Calculated properties

Task: estimate the r2SCAN result for Pd12CuBi3 (space group P4/mmm).
Answer: states at the Fermi level 0.43 per eV per atom

Q: What does r2SCAN give for CaAu4ZnAl2 (space group R-3m)?
A: The width of hyperbolic range is 0.00 eV and the mean interband ε2 from 800 to 2500 nm is 46.

Task: estimate the r2SCAN result for La2CuGa (space group Pmmn).
Answer: unscreened plasma energy of free electrons 2.31 eV, least unscreened plasma energy over polarisations 2.16 eV, lowest plasmon 11.77 eV, plasmonic quality −ε1/ε2 at 633 nm 0.33, sunlight absorbed by an opaque piece 39 % and daylight through a 10 nm film 23 %

Q: What does r2SCAN give for intermetallic RuRh<sub>7</sub>Pt<sub>4</sub> (space group #164)?
A: The net spin moment (with spin-orbit coupling) is 1.17 μB per formula unit.

Q: What does r2SCAN give for Zr5Ru4Pd (space group P4/mmm)?
A: The colour CIELAB (L*) is 75, the colour CIELAB (a*) is 2, the colour CIELAB (b*) is 3 and the colour CIELAB (C*) is 4.

Q: What does r2SCAN give for Y2Cu5Zn12 (space group R-3m)?
A: The states at the Fermi level per eV per atom of its element (Y 4d) is 1.14, the states at the Fermi level per eV per atom of its element (Cu 3d) is 0.096 and the states at the Fermi level per eV per atom of its element (Zn 3d) is 0.010.

Task: estimate the HSE06 result for K2CuUCl8 (space group P2/m).
Answer: calculated least direct gap 1.19 eV

Task: estimate the r2SCAN+U+rVV10 result for CsHgNiCl<sub>6</sub> (cesium mercury nickel chloride) (space group #5).
Answer: largest spin moment within a sphere 1.62 μB